Simulation summary

optB88-vdW//rev-vdW-DF2 run on decomposition of adsorbed CCHC(O)CCHC to adsorbed CCHC(C)O and adsorbed CHC on the Mo(110) surface (remark: not checked against measurements) finished: reaction energy E_rxn, non-interacting separate adsorbates = -0.55 eV
r2SCAN+rVV10 run on amorphous SiO2 with 4.1 OH per nm², reaction O-H* + HfCl4 → O-HfCl3* + HCl at a full inhibitor layer of trimethoxy(propyl)silane (bound by Si(nPr)(OMe)3 + H* → SiC5H13O2* + CH4O; 2.8 per nm²), 1.45 nm² cell (remark: not checked against measurements; one patch of a glass that a learned potential made; the slab has a lower form) finished: ΔE, separated reactants → adsorbed products = -0.14 eV